Calculated properties

Crystal & Space group & Case & Theory & Remark & Result \\
\hline
amorphous GaZnO_x (Ga/Zn = 1/5) & - & O atom (bonded to 2 Ga and 1 Zn; 3.44 Å from the defect) at an O vacancy holding two H (charge +2; as one H on metal and a hydroxyl; the missing O was bonded to 2 Ga and 1 Zn; nearest metals Ga at 1.4 Å, Zn at 1.9 Å, Ga at 2.3 Å, Zn at 3.6 Å and Zn at 3.6 Å) & HSE06 on r2SCAN geometries & such values missed their lab check; a learned potential made the glass; includes a lasting rearrangement of the glass & oxygen-17 quadrupolar coupling C_Q 6.02 MHz \\
amorphous In-Ga-Zn-O (In:Ga:Zn = 2:1:2) & - & O atom (bonded to 1 In, 1 Ga and 1 Zn; 3.94 Å from the defect) at an O vacancy (charge +2; the missing O was bonded to 3 In; nearest metals In at 2.2 Å, In at 2.9 Å, In at 3.0 Å, Zn at 3.1 Å and Ga at 3.6 Å) & HSE06 on r2SCAN geometries & such values missed their lab check; a learned potential made the glass & oxygen-17 quadrupolar coupling C_Q 6.14 MHz \\
amorphous InGaZnO4 (a-InGaZnO4) & - & Ga atom (neighbours O at 1.82, 1.84, 1.84 and 1.90 Å; nearest metal In at 3.01 Å; 2.5 Å from the defect) at interstitial H (charge +1; as a hydroxyl; nearest metals Ga at 2.5 Å, Zn at 2.5 Å, Zn at 2.7 Å, Ga at 2.8 Å and Ga at 3.0 Å) & HSE06 on r2SCAN geometries & such values missed their lab check; a learned potential made the glass; includes a lasting rearrangement of the glass & C_Q (e²qQ/h) of ⁷¹Ga 10.1 MHz; asymmetry η_Q of the quadrupole coupling tensor 0.40 \\
freestanding (110)-oriented monoclinic ZrO2 (P21/c) thin film with a thickness of 8 cation layers & - & with 1 HF taken up on each face per 39 Å² cell & r2SCAN+rVV10 & not checked against measurements & effective coordination number (ECN) in cation layer 1 from the surface, top and bottom averaged 5.8; effective coordination number (ECN) in cation layer 2 from the surface, top and bottom averaged 6.8; effective coordination number (ECN) in cation layer 3 from the surface, top and bottom averaged 6.7; effective coordination number (ECN) in cation layer 4 from the surface, top and bottom averaged 6.7 \\
HBr adsorbed on the α-cristobalite SiO2 (101) surface with 2.4 OSiMe3 nm⁻² and 2.4 OH nm⁻² & - & coverage 0.61 per nm², intact & r2SCAN+rVV10 & one of several forms of this termination & shortest H···O hydrogen-bond distance (adsorbate Br-H donor) 1.77 Å; largest Δd(Br-H) on adsorption 0.036 Å \\
amorphous InGaO_x (In/Ga = 1/2) & - & O atom (bonded to 1 In and 3 Ga; 3.57 Å from the defect) at interstitial H (charge -1; as a hydroxyl; nearest metals Ga at 2.3 Å, Ga at 2.5 Å, In at 2.7 Å, Ga at 2.9 Å and In at 3.1 Å) & r2SCAN & not checked against measurements; a learned potential made the glass; metals trap two of the electrons, and in HSE06 such forms are almost never as stable as charge +1; without the cell's charged background, about 0.2 eV higher per unit of positive charge; with the core hole its sign may differ & initial-state ΔBE(O 1s) vs. the O mean in the defect-free film -0.02 eV; O 1s binding energy shift in the initial-state approximation, relative to the same atom without the defect 0.06 eV \\
BH2OC(CF3)(CHC(CF3)(O)) adsorbed on Ru(0001) & - & - & RPBE//rev-vdW-DF2 & the same calculation in rev-vdW-DF2 missed its lab check & adsorption energy ΔE_ads (exothermic negative) -0.84 eV; formation energy against BH3(g), H2O(g), CH4(g), HF(g) and H2(g) 9.20 eV \\
Si–C bond cleavage by aqueous HF2⁻ in the low-k organosilicate cluster model SiF3-CH3 & - & 4 further explicit waters, etchant at 1 mol/L, associative path & DLPNO-CCSD(T)/CBS//B3LYP-D4 plus ωB97M-V/SMD solvation & this method missed its lab check & reactant-complex free energy at 25 °C, referenced to the free reactants 30.2 kJ mol⁻¹; free energy of the Si–F bond-forming transition state TS1 relative to the isolated reactants at 25 °C 34.3 kJ mol⁻¹; free energy of intermediate 1 (adduct) at 25 °C with respect to the separated reactants 6.0 kJ mol⁻¹; ΔG(separated reactants → TS2) for Si–F bond formation with transfer of H at 25 °C 37.9 kJ mol⁻¹; second-intermediate free energy referenced to the free reactants (adduct, 25 °C) 36.9 kJ mol⁻¹; Gibbs energy of the third transition state relative to the separated reactants (Si-C breaks and 3 H transfers, 25 °C) 121.0 kJ/mol \\
BAs & F-43m & intrinsic stacking fault on (111), under 3% tensile strain along the plane's normal, counting the work against that constant stress & HSE06 on r2SCAN geometries & not checked against measurements & planar fault energy 17.8 mJ/m² \\
dissociation of adsorbed NH2NH into adsorbed NH2N and H on the N/Ti-terminated TiN(100) surface & - & - & rev-vdW-DF2 & this method missed its lab check & E_a from the adsorbed reactant 1.49 eV \\
H-terminated Si(100)-(2×1) (one H per dimer atom) & - & surface Si atom (bonded to H and 3 Si; 1.3 Å below the adsorbate-free surface's top heavy atom) beside reacted NF3 (split into FN (on Si) and 2 × F (on Si)), coverage 0.85 per nm² & r2SCAN ΔSCF on r2SCAN+rVV10 geometries & other products may be lower & Si 2p3/2 binding energy (referenced to the vacuum level of the adsorbate-free surface, calibrated to one measured line) 103.67 eV; Si 2p3/2 chemical shift referenced to the substrate's own Si 2p3/2 line -0.18 eV; initial-state contribution to the substrate-referenced silicon 2p3/2 binding-energy shift -0.44 eV; ΔBE_final(Si 2p3/2) vs. substrate peak 0.26 eV \\
4H-carborundum & P6_3mc, #186 & B–C complex (B_C–C_i), 4H polytype, charge 0, spin 1/2, on the quasi-cubic site of C, about Cs symmetry, nucleus: C with 4 Si at 1.84 to 1.91 Å, 2.62 Å from the atom with the most spin, mean of 2 alike & HSE06 & this charge is never the stable one & smallest-magnitude principal value of the ¹³C hyperfine tensor 17.0 MHz; intermediate-magnitude principal value of the ¹³C hyperfine tensor 17.2 MHz; principal ¹³C hyperfine coupling constant of largest magnitude 25.4 MHz; core spin-polarisation contribution to the ¹³C Fermi contact term -2.12 MHz \\
Ir(111) surface with adsorbed Ir(acac)(CO)2 & - & acac: acetylacetonate & optB88-vdW//rev-vdW-DF2 & the same calculation in rev-vdW-DF2 missed its lab check & adsorption energy ΔE_ads (exothermic negative) -3.00 eV; E_form using solid Ir and CH4, H2O and H2 gases as references 6.32 eV \\
Zn/Zr co-substituted wurtzite AlN with cation-site fractions of 8.33% Zn and 8.33% Zr & - & (0001) film at 0% biaxial strain, one quasi-random Al40Zn4Zr4N48 cell, single domain & r2SCAN+rVV10 & not checked against measurements & elastic tensor component C11 358 GPa; elastic tensor component C12 144 GPa; elastic tensor component C13 116 GPa; elastic tensor component C33 323 GPa; elastic tensor component C44 105 GPa \\
amorphous Ta2O5 surface with an OH density of 4.7 nm⁻² & - & Mo(C6H6)2 adsorbed, 1.27 nm² cell, gas at 10 Pa & transition-state theory on HSE06-D3(BJ)//r2SCAN+rVV10 & not checked against measurements; a structure isn't fully relaxed; one patch of a glass that a learned potential made; the slab has a lower form & lg θ_eq for molecular adsorption at 250 °C, with no reactions considered -0.8 \\
Al0.25Ga0.75N (10-10) surface, otherwise clean & - & reaction Mg(C5H5)2(g) + NH2* → NH(MgC5H5)* + C5H6(g) (exchange with a surface group; the two bonds swap partners) at a surface Ga atom, a neighbouring N bears H, 1.29 nm² cell & r2SCAN+rVV10 & crowded by its periodic images; one random arrangement of the alloy; the saddle covers only a later part of the step & transition-state Bader charge of the reacting N atom -1.56 e; transition-state Bader charge of the reacting H atom 0.25 e; transition-state Bader charge of the reacting Mg atom 1.71 e \\